Simulation summary

Within PET-OMat-S (machine-learned potential), the (001) facet of palladium nickel boride (PdNi₂B) (space group Cmcm) (6.6 Å thick film) is found to have a surface energy σ of 1.91 J/m^2.

Within PBEsol, the (100) facet of niobium vanadium silicide (Nb₂VSi₂) (space group P4/mbm) (13.0 Å thick film) is found to have a surface energy σ of 2.83 J/m^2.

Within r2SCAN, a thin (001)-oriented layer of Fe-Ir-Ni compound Fe₂Ir₅Ni₂ (thickness: approx. 11 Å, indexing: ordered cell, substitution: Mn for outermost Fe) is found to have a mean density of states in a window of roughly ±0.2 eV centred on EF of 0.967 states/eV per atom, a spin polarization near the Fermi level of -0.18 % and a largest local spin magnetic moment μ_spin of 3.939 μB.

Pb on the Bi site in Ba-Au-Bi compound Ba₂Au₇Bi (space group P4̄m2) (1 in every 4 substituted) was studied in PBEsol, where its mean density of states in a window of roughly ±0.4 eV centred on EF equals 0.356 states/eV per atom.

Within PBEsol, C on the N site (site 5 of 6) in barium tungsten nitride (BaWN₃) (space group P1) (1 in every 18 substituted) is found to have a cell spin magnetic moment of 1 μB and a largest local spin magnetic moment μ_spin of 0.135 μB.

Within EAM (force field), the (110) facet of Ti-W compound TiW₈ (space group I4/mmm) (6.7 Å thick film) is found to have a surface energy σ of 2.65 J/m^2.

Within HSE06, the (100) facet of Ni-Au-Sn compound NiAuSn₂ (space group Pmmn) (7.7 Å thick film) (remark: doubtful: it includes the strain energy of another functional's geometry) is found to have a surface energy σ of 0.71 J/m^2.

Within SOGGA, the (110) facet of Y-Ru-Ni compound Y₄RuNi₃ (space group P4/mmm) (9.5 Å thick film) is found to have a work function of 3.31 eV.

Within PBEsol, Sb on the Sn site (site 2 of 2) in Ge1 O4 Sn1 (space group Pmmm) (1 in every 6 substituted) (remark: doubtful) is found to have an energy of substitution of 1.44 eV.

The (110) surface of MgSc2Ir (space group P4/mmm) (4.4 Å film) was studied in PBEsol, where its work function equals 3.46 eV.

RbNiInCl6 (space group P312) was studied in r2SCAN, where its largest local spin magnetic moment μ_spin equals 1.624 μB.

Within DD-r²SCANH, lithium aluminum gallium oxide (Li₃AlGa₂O₆) (space group Cm) is found to have a calculated widest band gap in the vicinity of the Fermi level of 4.499 eV and a calculated E_gap (HOMO-LUMO) of 4.499 eV.

A neutral Mo vacancy (next to 4 Mo and 4 V) in V2Mo3 (space group R-3m) (35-atom cell, Mo-rich) was studied in PBEsol, where its formation energy equals 3.92 eV.

Within PBEsol, the Pd-Ni-Sn compound Pd₉NiSn₂ (space group P4/mmm) (remark: not the ground state; doubtful) is found to have a bulk modulus B of 188 GPa.

potassium silver chloride (K₄AgCl₅) (space group I4) was studied in PBEsol, where its average volume per atom equals 28.2 Å^3/atom.

Within r2SCAN, Ag on the Ru site in strontium ruthenium iridium silicide (SrRuIrSi₂) (space group I4̄m2) (1 in every 5 substituted) is found to have a unit-cell edge length a of 4.165 Å, a c of 10.47 Å, a mean distance between the dopant and its 4 nearest neighbours of 2.539 Å and a volume change per atom of 0.404 %.